First-principles data

formula	space group	case	method	remark	maximum zone-center phonon frequency (no LO-TO splitting) [1/cm]
LaPdSi	P63/mmc	-	PBEsol	without LO-TO splitting	313
tetragonal FrCsAt2	P4/mmm, #123	-	optB86b-vdW	without LO-TO splitting	59
PtAuIn2	P-3m1	-	PET-OMat-S (machine-learned potential)	without LO-TO splitting	159
tetragonal Na2GeN2	I4/mmm, #139	+1.5% biaxial strain in the (100) plane, other dimensions held	HSE06	without LO-TO splitting	980
orthorhombic AlCoRhNi	Pmmm, #47	-	HISS	doubtful: it relaxed to a cell whose proportions differ from the given one's by over 8%; without LO-TO splitting	316
rhombohedral Cs3SbTe3	R3m, #160	-	r2SCAN	without LO-TO splitting	169
orthorhombic BaSrCaFeO5	Imm2, #44	at 8 GPa	PET-OMat-S (machine-learned potential)	without LO-TO splitting	637
alpha-TiAu	-	-	PBEsol	without LO-TO splitting	288
L12 MnNi3	-	+1% uniaxial strain along [001]	r2SCAN	without LO-TO splitting	298
rhombohedral LaCoH6	R-3m, #166	-1.5% biaxial strain in the (0001) plane	r2SCAN	without LO-TO splitting	1989
trigonal K3Ta2BiO9	P-3m1, #164	-	r2SCAN	without LO-TO splitting	884
tetragonal CaTi2Pt2	I4/mmm, #139	on the lattice of CaZr2Pt2	HSE06	without LO-TO splitting	233